DFT (r2SCAN) run on NiPdAg (space group P4/nmm) finished: colour CIELAB (L*) = 84, colour CIELAB (a*) = 0.00, colour CIELAB (b*) = 2, colour CIELAB (C*) = 2
DFT (r2SCAN) run on ZnGa₁₂Al₆ (space group R3̄) finished: colour CIELAB (L*) = 96, colour CIELAB (a*) = 0.00, colour CIELAB (b*) = 0.00, colour CIELAB (C*) = 0.00